formula & case & method & remark & shift of the onset of the O K-edge absorption (relative to the same atom without the defect) [eV] & shift of the centroid of the O K-edge absorption (relative to the same atom without the defect) [eV] \\
\hline
a-InGaZnO₄ at a low density of 5.53 g/cm³ & O atom (of a hydroxyl; neighbours Ga at 1.95 Å (which has 4 O), Ga at 2.17 Å (5 O), Zn at 2.20 Å (5 O); H at 0.976 Å; 0.98 Å from the defect) at interstitial H (charge +1; as a hydroxyl; nearest metals Ga at 2.4 Å, Ga at 2.6 Å, Zn at 2.6 Å, Zn at 2.9 Å and Ga at 3.0 Å) & r2SCAN with half a core hole & such values missed their lab check; a learned potential made the glass & 1.60 & 0.97 \\